Computed values

At the r²SCAN+D3(BJ) level, the (100) surface plane of TaCaNO2 (I4/mcm, #140) (slab thickness = 8.1 Å) shows an electron affinity (EA) of 3.21 eV.
According to HSE06, the (001) surface plane of sodium holmium chloride Na3HoCl6 (P2_1/c, #14) (slab thickness = 10.1 Å) has an electron affinity (EA) of 2.54 eV.
At the r²SCAN+rVV10 level, a film, in (001) orientation, of gallium bromide GaBr2 (slab thickness of about 10 Å) shows an electron affinity (EA) of 3.59 eV.
According to HSE12, a sheet of CuBiSeTe has an electron affinity (EA) of 4.40 eV.
At the r2SCAN level, the (001) surface plane of yttrium scandium indium nitride YScInN3 (P4/nmm, #129) (slab thickness = 13.9 Å) shows an electron affinity (EA) of 2.52 eV.
According to HSE06, the (010) surface plane of bismuth indium telluride Bi3InTe6 (Cmc2_1, #36) (slab thickness = 7.6 Å) has an electron affinity (EA) of 4.17 eV.
According to HSE06, the (100) surface plane of PuOF (P4/nmm, #129) (slab thickness = 9.8 Å) (remark: doubtful) has an electron affinity (EA) of 1.13 eV.
According to r2SCAN, the (100) surface plane of Ti2Sr2As2OF2 (I4/mmm, #139) (slab thickness = 4.0 Å) has an electron affinity (EA) of 3.13 eV.